DFT results

triclinic Ge1 Hf2 O8 Si1 [#2] by PBE0 (remark: doubtful: it includes the strain energy of another functional's geometry) => energy of mixing from Hf3GeO8 and Si3GeO8 in the C2/m structure 71.96 meV/atom